| Formula | Space group | lab value | Functional | Calculated band gap [eV] |
|---|---|---|---|---|
| Sn2P2S6 | Pc | - | BEEF-vdW | 2.33 |
| rock-salt CaS | Fm-3m | band gap 4.43 eV (NaCl type, single crystal, 2 K, indirect, X conduction band to Gamma valence band) | vdW-DF3-opt2 | 2.24 |